Calculated properties

Compound; System; Theory; avg. NN distance rNN [Å]; Shortest Mg nearest-neighbour distance [Å]; Maximum first-shell Mg–neighbour separation r_max [Å]
niningerite (MgS); +3.6% shear strain between [001] and [110]; DFT-PBE; 2.615; 2.615; 2.615